| Compound | Symmetry | System | Method | Result | lab value |
|---|---|---|---|---|---|
| LaAlO3 | Imma | neutral O vacancy (site 2 of 2), 40-atom cell | GGA-PBEsol | average displacement of first-nearest-neighbor atoms away from the defect site 0.000 Å; maximum host-atom displacement Δr_max 0.052 Å | - |
| cristobalite silica | P4₁2₁2 | - | PBE+D3(BJ) | theoretical energy gap 5.5 eV | SiO2 (hexagonal, P3121): band gap 8.9 eV (direct) |
| NbTa2TiO8 | P-1 | - | MACE-MPA-0 (machine-learned potential) | V/N 12 Å³ per atom | - |
| CdAg | Pm3̄m | neutral Ag-on-Cd antisite defect (Ag_Cd), 32-atom cell | GGA-PBE | DOS within ~0.4 eV of EF 0.246 states/eV per atom | - |